Compound; System; Method; Remark; Quadrupole coupling C_Q of ⁷¹Ga [MHz]
amorphous InGaZnO4; "Ga atom (bonded to 4 O; 3.92 Å from the defect) at an O vacancy holding two H (charge 0; as two H on metals; the missing O was bonded to 3 In and 1 Zn; nearest metals In at 2.1 Å, In at 2.3 Å, Zn at 2.3 Å, In at 2.4 Å and Zn at 2.9 Å)"; LAK on r2SCAN geometries; "such values missed their lab check; a learned potential made the glass; includes a lasting rearrangement of the glass"; -7.5